Formula & Space group & Case & experiment & Theory & Result \\
\hline
monoclinic Ti₂Cs₄S₅ & Cm & - & - & DFT (PBEsol) & formation energy from the elements -1.16 eV/atom \\
CoSi2 & I4/mmm & - & CoSi2 (Fm-3m): Debye temperature 520 K (calorimetric, low-temperature specific heat) & GFN1-xTB (tight binding) & θ_D from the mean sound velocity 400.0 K \\
tetragonal yttrium oxychloride & P4/nmm & biaxially strained by +4.5% in the (110) plane & - & DFT (PBE) & perpendicular strain ε_⊥ along the (110) normal -2.317 % \\
tetragonal Li₃As (lithium arsenide) & I4/mmm & at the lattice parameters of Li₃Sb & - & r2SCANh & calculated E_g 1.86 eV \\
SnGe3Se4 & R3m & - & - & SevenNet-l3i5 (machine-learned potential) & volume per atom 25.6 Å^3/atom \\
cubic Th (thorium) & Fm3̄m & relaxed from I4/mmm & shear modulus 27.9 GPa (fcc), Young's modulus 80 GPa (293 K), C11 77 GPa (single crystal, 298 K), C12 50.9 GPa (single crystal, 298 K) & DFT (r2SCAN) & DOS within ~0.2 eV of E_F 1.166 states/eV per atom; average band velocity magnitude at E_F 7.044 10⁵ m/s; modulus of rigidity (Hill average) 41.71 GPa; Hill Young's modulus E_H 99.54 GPa; elastic stiffness constant C11 85.04 GPa; elastic stiffness constant C12 38.56 GPa \\
wurtzite CuCl & P63mc & -1% biaxial strain in the (0001) plane & - & SevenNet-l3i5 (machine-learned potential) & lowest Γ-point phonon frequency excluding acoustic modes (imaginary reported as negative) 32.24 1/cm \\
HfSnS3Se & P3m1 & +2.4% uniaxial strain along [1-100], other dimensions held & - & DFT (PBE) & orientationally averaged effective hole mass (harmonic average) 0.334 m₀ \\